{"formula": "VRb₂As₂", "sg": "No. 72", "case": "Ta substituting for vanadium (Ta_V), 1 in 6", "xc": "r²SCAN", "lattice constant a [Å]": 7.528, "lattice constant b [Å]": 13.94, "lattice constant c [Å]": 6.330, "mean distance from the doped site to its 4 nearest neighbours [Å]": 2.480, "change in volume per atom [%]": 1.134}
{"formula": "cubic MnTlCl₃", "case": "I substituting for Cl (ICl), 1 in 18", "xc": "r²SCAN", "net spin moment of the cell [μB]": 0.000, "largest spin moment on one atom [μB]": 4.487}
{"formula": "Zn₃Cu₂Nb", "sg": "No. 123", "xc": "optPBE-vdW", "density of states within about 0.4 eV of the Fermi level [states/eV per atom]": 0.368}
{"formula": "Ge2Sb2SeTe4", "sg": "Cm", "case": "(010) surface, 8.9 Å film", "xc": "LDA", "ionization energy [eV]": 4.82}
{"formula": "In₃Zr₅", "case": "thin (110)-oriented layer, about 8 Å thick ({101} on the underlying tetragonal axes), with Ga for the outermost In", "xc": "GGA-PBEsol", "mean distance to the nearest neighbour [Å]": 2.984, "height between the outermost atoms [Å]": 5.223, "distance from a replaced site to the nearest atom of the rest of the film [Å]": 2.961}
{"formula": "BaLiAs", "sg": "No. 187", "case": "Y substituting for Ba (YBa), 1 in 8", "xc": "TASK", "net spin moment of the cell [μB]": 1, "largest spin moment on one atom [μB]": 0.031}
{"formula": "V6MoGe", "sg": "Pm-3", "xc": "OFR2", "computed band gap [eV]": 0.00}
{"formula": "Nb3Te5", "sg": "P1", "case": "neutral Te vacancy (site 7 of 10), 32-atom cell", "xc": "HISS", "remark": "doubtful", "computed widest gap near the Fermi level [eV]": 0.306, "computed gap between filled and empty levels [eV]": 0.306}
{"formula": "B-type Sc2O3", "sg": "C2/m", "xc": "rVV10", "computed widest gap near the Fermi level [eV]": 3.536, "computed gap between filled and empty levels [eV]": 3.536, "expt.": "Sc2O3 (cubic, Ia-3): band gap 6.0 eV"}
{"formula": "AlAg₂Y₃", "sg": "No. 164", "case": "neutral Al on the Y site (AlY) (next to 5 Ag, 3 Al and 6 Y), 36-atom cell", "xc": "r²SCAN", "density of states within about 0.4 eV of the Fermi level [states/eV per atom]": 0.671}
{"formula": "Sn4PSe3", "sg": "I4/mmm", "case": "(100) surface, 14.5 Å film", "xc": "GGA-PBEsol", "work function [eV]": 4.41}
{"formula": "GaRh₂V", "sg": "No. 123", "xc": "r2SCAN+SOC", "volume [Å³/atom]": 13.5}
{"formula": "(101̄1) In₂Au₄Sb surface", "sg": "No. 166", "case": "12.5 Å film", "xc": "GGA-PBEsol", "density of states within about 0.2 eV of the Fermi level [states/eV per atom]": 0.378}
{"formula": "BiCuBaTe₃", "sg": "No. 11", "xc": "WC", "mean electron mass [m_e]": 0.20}
{"formula": "(110) Zn₃FeSc₄ surface", "sg": "No. 123", "case": "6.8 Å film", "xc": "r²SCAN", "density of states within about 0.2 eV of the Fermi level [states/eV per atom]": 0.815, "spin polarisation near the Fermi level [%]": -10.53, "largest spin moment on one atom [μB]": 2.714}
{"formula": "Ga₆P₅Sb", "sg": "No. 156", "case": "neutral Sb monovacancy (VSb), 48-atom cell", "xc": "r2SCAN+rVV10", "remark": "doubtful: the moment doesn't fit the electron count, so bands are partly filled on this k-mesh", "computed gap between filled and empty levels [eV]": 0.000}
{"formula": "LaO", "case": "thin (110)-oriented layer, about 10 Å thick, with Er for the outermost La", "xc": "GGA-PBEsol", "net moment [μB/atom]": 0.31}
{"formula": "(100) ordered Hg₀.₆Zn₀.₄Te surface", "sg": "No. 5", "case": "5.0 Å film", "xc": "r2SCAN+D3(BJ)", "electron affinity [eV]": 3.31}
{"formula": "(100) Mo₇V₅ surface", "sg": "No. 12", "case": "12.9 Å film", "xc": "HSE06", "work function [eV]": 4.65}
{"formula": "(110) MgCa₄ surface", "sg": "No. 87", "case": "6.8 Å film", "xc": "r²SCAN", "density of states within about 0.2 eV of the Fermi level [states/eV per atom]": 1.211}
{"formula": "(110) Sn₃ZnMg₄ surface", "sg": "No. 123", "case": "4.5 Å film", "xc": "rev-vdW-DF2", "work function [eV]": 4.15}
{"formula": "Cd4ZnSeTe4", "sg": "Cm", "case": "(010) surface, 8.9 Å film", "xc": "r2SCAN+D4", "electron affinity [eV]": 3.74}
{"formula": "MgZn5O6", "sg": "Pm", "case": "neutral Zn vacancy (site 2 of 5), 24-atom cell", "xc": "mBJ", "net spin moment of the cell [μB]": 2, "largest spin moment on one atom [μB]": 0.580}
{"formula": "(100) CoFeTa₄ surface", "sg": "No. 97", "case": "6.0 Å film", "xc": "HSE06", "work function [eV]": 3.35}
{"formula": "GaInScN₃", "sg": "No. 5", "case": "neutral Sc on the In site (ScIn) (site 1 of 2), 36-atom cell, from the pure elements", "xc": "SevenNet-0 (machine-learned potential)", "defect formation energy [eV]": -4.61}
{"formula": "La₅Sb₃Br", "sg": "No. 193", "case": "neutral interstitial H atom (Hᵢ), 36-atom cell, from the pure elements", "xc": "HSE06", "remark": "doubtful: it includes the strain energy of another functional's geometry", "defect formation energy [eV]": -0.16}
{"formula": "Nb₃TaLi₂Na₂Te₈", "sg": "No. 8", "xc": "GGA-PBEsol", "volume [Å³/atom]": 23.3}
{"formula": "Fe7GaAl4", "sg": "P-3m1", "case": "(10-10) surface, 7.0 Å film", "xc": "r²SCAN", "remark": "doubtful: the cells may differ in a second way, such as a distortion that only some of them made, so their differences needn't come from the stated change", "work function [eV]": 4.34}
{"formula": "stannite Cu2CdSiTe4", "sg": "I-42m", "case": "(100) surface, 15.2 Å film", "xc": "TM", "computed smallest direct gap [eV]": 0.785}
{"formula": "(112̄0) AlZnSbTe surface", "sg": "No. 160", "case": "6.5 Å film", "xc": "TM", "remark": "doubtful: it includes the strain energy of another functional's geometry", "surface energy [J/m2]": 0.53}
{"formula": "InSeS", "sg": "No. 14", "case": "Cd substituting for In (CdIn), 1 in 8", "xc": "PET-OMAD-S (machine-learned potential)", "substitution energy [eV]": 0.72}
{"formula": "Hf3N4", "sg": "C2/m", "xc": "r²SCAN", "computed band gap [eV]": 1.30, "expt.": "Hf3N4 (cubic Th3P4 type, I-43d): band gap 1.8 eV (nearly direct; spectroscopy combined with theory, soft X-ray spectroscopy)"}